KRh2Te2 (I4/mmm) by DFT (r2SCAN) => bulk modulus 41 GPa
MgV2N4 (P-3m1) by r2SCAN+rVV10 => bulk modulus 145 GPa